Calculated properties

When PtCaH₆ (F4̄3m) is calculated with r2SCAN, the maximum zone-center phonon frequency without the nonanalytic correction is 2168 cm^-1, the wavenumber of the softest optical phonon is 166 cm^-1 and the in-phase vibration frequency of H and its periodic replicas is 1323 cm^-1.
When ThLi₂KP₂ (P3̄m1) is calculated with r2SCAN+rVV10, the maximum zone-center phonon frequency without the nonanalytic correction is 375 cm^-1, the wavenumber of the softest optical phonon is 28 cm^-1 and the in-phase vibration frequency of K and its periodic replicas is 54 cm^-1.